[r2SCAN] BeCd5Te6 (P3m1, no. 156): lattice constant a = 4.520 Å, lattice constant c = 22.52 Å, density = 5.572 g/cm³, mean distance to the nearest neighbour = 2.743 Å, shortest distance from Cd to its first shell of neighbours = 2.813 Å, longest distance from Cd to its first shell of neighbours = 2.834 Å
[vdW-DF3-opt1] Mo3Si2V3 (R32, no. 155), +5.4% shear, axes [1-100] and [0001]: calculated band gap = 0.00 eV
[Vashishta (force field)] beta-quartz silicon(IV) oxide, uniaxially strained by -1.2% along [0001]: energy relative to the unstrained cell = 0.358 meV/atom, uniaxial stress, positive in tension = -0.715 GPa
[r2SCAN] F6RbRuTl (F-43m, no. 216), keeping the KTlRuF6 lattice: mean distance to the nearest neighbour = 2.162 Å, mean distance from the Rb site to its 12 nearest neighbours = 2.975 Å
[r²SCAN+D3(BJ)] S4Se2SnTa2 (P3m1, no. 156), under biaxial strain of +1.2% in the (0001) plane: volume = 22.4 Å³/atom
[r2SCAN] Zr4Rh4SbAs3 (P-43m), -2.25% uniaxial strain along [001] (remark: doubtful): electron effective mass = 0.35 m_e
[AK13] Au2F8Mg (I422, no. 97): median energy of the optical transitions = 6.599 eV
[rev-vdW-DF2] Bi2Ga2S3Te3 (R3m, no. 160): density of states within about 0.2 eV of the Fermi level = 0.092 states/eV per atom